First-principles data

| Compound | Space group | Case | experimental value | Theory | Result |
|---|---|---|---|---|---|
| Al3 H4 Ni1 O8 | P-1, triclinic | - | - | r²SCAN | density 3.55 g/cm³; energy above competing phases 14 meV/atom; cohesive energy 5.09 eV/atom |
| Ga2 Ge1 Ni3 | P2₁2₁2₁, orthorhombic | - | - | r²SCAN | density 8.73 g/cm³; energy above competing phases 27 meV/atom; cohesive energy 4.25 eV/atom; states at Fermi level 0.31 per eV per atom |
| ordered Ta₀.₅Nb₀.₅Sb | C2/m, monoclinic | - | - | r²SCAN+rVV10 | density 10.12 g/cm³; energy above competing phases 61 meV/atom; cohesive energy 5.42 eV/atom; states at Fermi level 0.39 per eV per atom |
| B1 Ga2 | P-1, triclinic | - | - | r²SCAN | density 5.35 g/cm³; energy above competing phases 79 meV/atom; cohesive energy 3.88 eV/atom; states at Fermi level 0.20 per eV per atom |
| Ba1 Fe2 S4 | I422, tetragonal | - | - | r²SCAN | density 3.61 g/cm³; energy above competing phases -51 meV/atom; cohesive energy 4.49 eV/atom |
| ScGaO2 | P-3m1 | - | - | r²SCAN | density 4.06 g/cm³; energy above competing phases 300 meV/atom; cohesive energy 5.69 eV/atom; states at Fermi level 0.08 per eV per atom |
| F2 Mg1 | I-42d, tetragonal | - | F2 Mg1 (P42/mnm): cohesive energy 5.08 eV per atom; F2 Mg1 (sellaite, P42/mnm): density 3.18 g/cm³ | r²SCAN | density 2.01 g/cm³; cohesive energy 4.75 eV/atom |
| Ru1 Si3 | P-1, triclinic | - | - | r²SCAN | density 4.79 g/cm³; energy above competing phases 119 meV/atom; cohesive energy 5.38 eV/atom; states at Fermi level 0.21 per eV per atom |
| N4 Ti3 V1 | P6₃/mmc, hexagonal | spin polarisation off | - | r²SCAN | density 5.62 g/cm³; cohesive energy 6.46 eV/atom; states at Fermi level 0.618 per eV per atom |
| Cu2NiWO5 | P-1 | - | - | r²SCAN+U | density 7.21 g/cm³; energy above competing phases 59 meV/atom |
| Ti2Zn3Sn | P-62m | - | - | r²SCAN | density 6.51 g/cm³; energy above competing phases 135 meV/atom; cohesive energy 3.00 eV/atom; states at Fermi level 0.39 per eV per atom |
| Bi1 Ni2 V1 | P6₃/mmc, hexagonal | - | - | r²SCAN | density 10.20 g/cm³; energy above competing phases 347 meV/atom; cohesive energy 3.89 eV/atom; states at Fermi level 0.67 per eV per atom |
| Ag2 Hf1 O3 | R-3c, rhombohedral | - | - | r²SCAN | density 8.21 g/cm³; energy above competing phases 29 meV/atom; cohesive energy 5.38 eV/atom |
| B1 Cs1 I4 | Pnma, orthorhombic | - | - | r²SCAN | density 4.11 g/cm³; energy above competing phases 36 meV/atom; cohesive energy 2.67 eV/atom |
| Mg1 Ta1 | Cmme, orthorhombic | - | - | r²SCAN | density 8.74 g/cm³; energy above competing phases 77 meV/atom; cohesive energy 4.76 eV/atom; states at Fermi level 0.77 per eV per atom |
| Co2 Cu3 La1 | P6/mmm, hexagonal | - | - | r²SCAN | density 8.30 g/cm³; energy above competing phases 163 meV/atom; cohesive energy 4.13 eV/atom; states at Fermi level 0.62 per eV per atom |
| TiMo6N2S6 | R-3 | - | - | r²SCAN | density 5.77 g/cm³; energy above competing phases 309 meV/atom; cohesive energy 4.99 eV/atom; states at Fermi level 0.51 per eV per atom |
| Ba1 C3 Mg2 Y2 | P1, triclinic | - | - | r²SCAN | density 3.75 g/cm³; energy above competing phases 73 meV/atom; cohesive energy 4.82 eV/atom; states at Fermi level 0.34 per eV per atom |
| Cu6 Mn5 O4 Ti13 | R-3m, rhombohedral | - | - | r²SCAN | density 6.14 g/cm³; energy above competing phases 11 meV/atom; cohesive energy 4.93 eV/atom; states at Fermi level 0.73 per eV per atom |
| Cu1 Si2 W1 | C2/m, monoclinic | - | - | r²SCAN | density 9.75 g/cm³; energy above competing phases 20 meV/atom; cohesive energy 5.51 eV/atom; states at Fermi level 0.15 per eV per atom |
| Mg1 S6 Sc2 Ta1 | P-1, triclinic | spin polarisation off | - | r²SCAN+rVV10 | density 3.99 g/cm³; cohesive energy 5.48 eV/atom |
| Fe1 Na1 O2 | P31c, trigonal | - | Fe1 Na1 O2 (phase not stated): density 4.05 g/cm³ | r²SCAN | density 2.86 g/cm³; energy above competing phases 90 meV/atom; cohesive energy 4.56 eV/atom |
| Ge3 Ni2 | P6₃/mmc, hexagonal | spin polarisation off | - | r²SCAN | density 7.65 g/cm³; cohesive energy 4.36 eV/atom; states at Fermi level 0.295 per eV per atom |
| As2 Ca1 Cu1 Fe1 | P3m1, trigonal | - | - | r²SCAN | density 5.27 g/cm³; energy above competing phases 33 meV/atom; cohesive energy 3.85 eV/atom; states at Fermi level 0.24 per eV per atom |
| F3 Rb1 V1 | P6₃cm, hexagonal | - | - | r²SCAN+U | density 3.81 g/cm³ |
| In5Ge3 | I4/mmm | - | - | r²SCAN | density 6.46 g/cm³; energy above competing phases 139 meV/atom; cohesive energy 2.82 eV/atom; states at Fermi level 0.44 per eV per atom |
| Al4 Co8 Nb1 Ti3 | Pm-3m, cubic | - | - | GGA-PBEsol | density 6.95 g/cm³; energy above competing phases 3 meV/atom; states at Fermi level 0.44 per eV per atom |
| Ba1 Ca1 F7 Ti1 | P2₁/c, monoclinic | - | - | r²SCAN+U | density 4.10 g/cm³; energy above competing phases 25 meV/atom |
| Au2 Cr1 S4 Sc1 | C2/c, monoclinic | - | - | r²SCAN | density 6.14 g/cm³; energy above competing phases 35 meV/atom; cohesive energy 4.32 eV/atom |
| Cu2Mg2O3 | C2/m | - | - | r²SCAN | density 4.10 g/cm³; energy above competing phases 170 meV/atom; cohesive energy 4.57 eV/atom |
| NaFe2O5 | Cmcm | - | - | r²SCAN | density 4.29 g/cm³; energy above competing phases 43 meV/atom; cohesive energy 4.50 eV/atom |
| Ca1 O3 Se1 | P2₁/m, monoclinic | - | - | r²SCAN+U | density 4.02 g/cm³ |